Simulation summary

diamond cubic Si [Fd-3m], Zn on Si's site next to interstitial C, net spin 1 μB at charge -1 and 0 μB at charge -2, in a metastable form at charge -1; r2SCAN (remark: the same atoms are lower as another defect; this method missed its lab check); (−1/−2) charge transition level above the VBM 0.77 eV; (−1/−2) charge transition level below the CBM 0.00 eV
gas-phase protolysis Ir(EtCp)(CO)2 + HCl → IrCl(CO)2 + EtCpH, EtCpH: 1-ethylcyclopentadiene; ωB97X-D3(BJ); entropy of reaction at 298 K and 1 bar 46.3 J/(mol K); reaction zero-point energy change ΔE_ZPE 7.7 kJ/mol
low quartz (SiO2), Ga_Si–K_i center, charge +1, spin 1/2, about C1 symmetry, nucleus: K with 8 O at 2.42 to 3.07 Å, part of the defect, 3.27 Å from the atom with the most spin; DD-PBE0 on HSE06 geometries (remark: HSE06, which gave the structure, may spread the hole too far; the isotropic part lacks core polarization); ³⁹K isotropic hyperfine parameter a -0.19 MHz; anisotropic ³⁹K hyperfine constant b (A∥ = a + 2b) 0.07 MHz
ZnO, Ag_Zn–V_Zn center, charge +1, spin 1, about C1 symmetry, nucleus: O with 3 Zn at 1.97 to 1.99 Å and 1 Ag at 2.25 Å, 6.25 Å from the atom with the most spin; HSE06 (remark: the ground state is unsure); a_iso(¹⁷O) 18.2 MHz; anisotropic ¹⁷O hyperfine coupling constant b (A∥ = a + 2b) 13.1 MHz; ¹⁷O NQCC -3.97 MHz; quadrupolar asymmetry parameter η_Q 0.06; spin density integrated over the atom's Voronoi cell -0.160 electrons; integrated s spin density inside the atomic PAW sphere -0.006 electrons
elementary step CH3CH* → CH3C* + H* on D0₂₃-type ZrAl3(110) with Al termination; harmonic transition-state theory on r2SCAN+rVV10//rev-vdW-DF2 (remark: the same calculation in rev-vdW-DF2 missed its lab check on barriers); log10 k_f(200 °C) in s⁻¹ 1.3; log10 k_f(300 °C) in s⁻¹ 3.4; log10 k_f(400 °C) in s⁻¹ 4.9; common logarithm of the rate constant of the back reaction in s⁻¹ per site, at 300 °C and unit coverages 6.6
substitutional F on the O site in amorphous Ga-Zn-O (Ga:Zn = 1:1), in place of an O atom that had two Ga neighbors at 1.85 and 1.89 Å and one Zn neighbor at 1.97 Å; HISS (remark: a learned potential made the glass; not checked against measurements; one site in one model; a lower form exists); Fermi level, counted upwards from the conduction band minimum, at which the ion takes two electrons and parts into a neutral O vacancy and a distant ion (charge +1) -0.07 eV
wurtzite AlN [P63mc], Sr on Al's site, charge 0, spin 1/2, about Cs symmetry, nucleus: Al with 4 N at 1.86 to 1.93 Å, 1.93 Å from the atom with the most spin; PBEsol on HSE06 geometries; e²qQ/h of ²⁷Al 7.87 MHz; spin density integrated over the atom's Voronoi cell 0.003 electrons
ordered Hf0.5Zr0.5O2 [#7], Mg_Hf–Sr_Hf center, polar orthorhombic phase, Hf and Zr in alternate (001) planes, charge -1, spin 1/2, about C1 symmetry, nucleus: O with 1 O at 1.33 Å, 1 Mg at 2.13 Å and 1 Zr at 2.27 Å, with the most spin; HSE06 (remark: this charge is never the stable one); p-projected spin magnetization within the atom's PAW sphere 0.374 electrons
Ru(0001), with a quarter layer of O in hcp hollows (2×2), band of the symmetric Ru-N stretch of N bonded to two C and two Ru (mixed with the motion of the slab's own bonds; skeletal bend at N bonded to two C and two Ru; one mode per cell) at the reacting site after the step Ti(NMe2)4 → Ti(NMe2)3* + NMe2*, 1.0 nm² cell; rev-vdW-DF2 (remark: not checked against measurements; the product may have lower forms); absolute IR intensity A per cell (E-field perpendicular to the surface) 0.4 km/mol
RhSi [Pnma], Ar migration by the interstitial mechanism, at rest Ar takes a site of Si and pushes that atom out, at the highest saddle for diffusion in three dimensions, Ar next to 3 Rh and 3 Si, host Rh/Si displaced off the lattice sites; r2SCAN (remark: rough, from a coarse k-mesh); V_rel 28.8 Å3
clean alpha-Al2O3 (1-102), etch step *OH + *OH → *O + H2O(g) (H2O forming from OH and a neighbouring OH; once the site has reacted with 2 HF), in-plane cell area of 1.22 nm²; HSE06-D3(BJ)//r2SCAN+rVV10 (remark: not checked against measurements; the initial surface may have a lower form); reaction energy for infinitely separated products 3.92 eV
In-Ga-O in the amorphous phase (In:Ga at. ratio 2:1), In atom (bonded to 5 O at 2.11 to 2.28 Å), pristine structure from quench run 4; LAK on r2SCAN geometries (remark: such values missed their lab check, which had only other elements; a learned potential made the glass); nuclear quadrupole interaction constant C_Q(¹¹⁵In) 201 MHz